{"formula": "Ga2AlN3", "sg": "P3m1", "case": "P3m1 order with 17% unlike pairs", "xc": "GGA-PBEsol", "energy relative to the P3m1 ordering with 33% unlike pairs [meV per atom]": -1.013}